First-principles data

At the r²SCAN+rVV10 level, Pm2Cl3 (space group C2/m) shows an electron DOS effective mass of 3.6 m₀, an effective conduction band density of states (300 K) of 1.7e+20 per cm³, an energy separation to the next conduction band of 0.14 eV, a hole effective mass of 2.9 m₀, a hole density-of-states effective mass of 4.1 m₀ and an effective DOS N_v (T = 300 K) of 2.1e+20 per cm³.
At the r²SCAN+U shifted to the HSE06 gap level, CoMgO7P2 (space group #2) shows a refractive index at 589 nm nearly normal to the ab plane of 1.64, a refractive index at 589 nm in a direction 24° from the b axis of 1.67 and a n (λ = 589 nm, E at 13° to a) of 1.68.
At the r²SCAN+rVV10 level, RbRuHCl6 (space group P-1) shows an average electron effective mass of 8.90 m₀.
According to r2SCAN, AlAu4Y5 (space group #123) has a 4d-projected electron count per Y site in the occupied bands of 2.1, an Y 4d-band center vs. E_F (occupied states) of -2.52 eV, a 5d-projected electron count per Au site in the occupied bands of 9.6, an Au 5d-band center vs. E_F (occupied states) of -5.05 eV, a 3p-projected electron count per Al site in the occupied bands of 2.3 and an Al 3p-band center vs. E_F (occupied states) of -2.07 eV.
According to r2SCAN, AcHSnZn (space group #156) has a ΔE_f of -0.70 eV per atom.
At the HSE06 level, InIrO6Pd (space group #163) shows a largest sphere-integrated Ir moment magnitude of 0.88 Bohr magnetons and a largest sphere-integrated O moment magnitude of 0.13 Bohr magnetons.
At the r²SCAN+U shifted to the HSE06 gap level, Al2NiO4 (space group #8) shows a direct optical absorption onset E_onset at 1 μm⁻¹ of 4.23 eV, a calculated onset–gap separation (E_onset − E_gap) of 0.00 eV, a direct optical absorption onset E_onset at 10 μm⁻¹ of 5.91 eV, a direct absorption coefficient at 589 nm of 0.00 per μm and an ideal solar conversion efficiency of a 0.5 micron thick PV cell without phonon-assisted absorption of 0.0 %.
At the r²SCAN+rVV10 level, TlBiZnCl6 (space group P-31c) shows an average partial charge on thallium by Bader partitioning of 0.79 e, an average partial charge on bismuth by Bader partitioning of 1.76 e, an average partial charge on zinc by Bader partitioning of 1.24 e and an average partial charge on chlorine by Bader partitioning of -0.63 e.
According to r²SCAN+rVV10, BaTh2S5 (space group P21/c) has a m_h* (∥ b) of 0.72 m₀, a hole effective mass at 13° from [101] of 1.0 m₀ and a m_h* (22° from a) of 1.3 m₀.
According to r2SCAN, Ba5GeSi2 (space group #140) has an interband part of Im ε(ω) at a photon energy of 0.5 eV of 8.7, an interband part of Im ε(ω) at a photon energy of 0.75 eV of 10, an interband part of Im ε(ω) at a photon energy of 1 eV of 15, an interband part of Im ε(ω) at a photon energy of 1.25 eV of 12, an interband part of Im ε(ω) at a photon energy of 1.5 eV of 16 and an interband part of Im ε(ω) at a photon energy of 2 eV of 14.
According to r²SCAN+rVV10, C12H10CuN2O8 (space group P-1) has a splitting between the top valence band and the next same-spin band of 0.03 eV.
According to r2SCAN, Al2CrZn (space group #119) has a ΔE_f of -0.10 eV per atom.
According to r²SCAN+rVV10, CrRhSe4 (space group #12) has a cell volume per atom of 19.8 Å^3/atom.
According to r²SCAN+rVV10, PaSbTe (space group #129) has a bandgap calculated with spin–orbit coupling (SOC) of 0.00 eV.
At the r2SCAN level, AgGeO5Sn (space group #15) shows a 4s-projected electron count per Ge site in the occupied bands of 0.5, a band center ε_4s − E_VBM of occupied Ge states of -7.59 eV, a 4p-projected electron count per Ge site in the occupied bands of 1.0, a band center ε_4p − E_VBM of occupied Ge states of -4.41 eV, a 2p-projected electron count per O site in the occupied bands of 5.0 and a band center ε_2p − E_VBM of occupied O states of -2.79 eV.
At the r²SCAN+rVV10 level, KReBr6 (space group C2/c) shows a Re 5d partial density of states at the Fermi level per eV per Re atom of 1.19 and a Br 4p partial density of states at the Fermi level per eV per Br atom of 0.26.